Calculated properties

In2PdSiSe6 in P1
functional: r2SCAN+rVV10
net magnetic moment μ: 0.0 μ_B/atom